Simulation summary

A film, in (110) orientation, of Y4RuCu3 (thickness ≈ 7 Å, Zn substituted for the outermost Cu) was studied in DFT-PBEsol, where its mean nearest-neighbour distance equals 2.906 Å, its out-of-plane distance between the outermost atoms equals 4.939 Å and its substituent–host NN distance in the slab equals 2.941 Å.

Hf3C2 (11-20) in R-3m, no. 166 (6.5 Å thick) was studied in DFT-r2SCAN, where its mean nearest-neighbour distance equals 2.150 Å, its film thickness measured between the outermost atomic centers equals 4.753 Å and its minimum nearest-neighbour distance equals 2.099 Å.